Calculations on the reaction O-H* + O-WF5* → (O)2WF4* + HF (later ligand exchange; following O-H* + WF6 → O-WF5* + HF; the grafted W is bonded to two O of the surface) on hydroxylated m-HfO$_{2}$($\bar{1}$11) (2.3 terminal OH nm⁻², 2.3 bridging OH nm⁻²) (simulation cell of area 1.31 nm²) with r2SCAN+rVV10 yield a H-F distance at the transition state (a bond that the reaction forms) of 1.01 Å, a O-H distance at the transition state (a bond that the reaction breaks) of 1.41 Å and a W-F distance at the transition state (a bond that the reaction breaks) of 2.77 Å.